{"compound": "Cu3AgPd2", "space_group": "P4/mmm, no. 123", "method": "r2SCAN", "remark": "without LO-TO splitting", "highest zone-center phonon frequency [cm⁻¹]": 213}
{"compound": "AuSr2P", "space_group": "R-3m, no. 166", "method": "PBEsol", "remark": "without LO-TO splitting", "highest zone-center phonon frequency [cm⁻¹]": 213}
{"compound": "Y2AgF8", "space_group": "C2/m", "method": "HSE12", "remark": "without LO-TO splitting", "highest zone-center phonon frequency [cm⁻¹]": 492}
{"compound": "AlNi6Zr", "space_group": "P4/mmm, no. 123", "system": "under biaxial strain of -3% in the (110) plane", "method": "PBEsol", "remark": "without LO-TO splitting", "highest zone-center phonon frequency [cm⁻¹]": 363}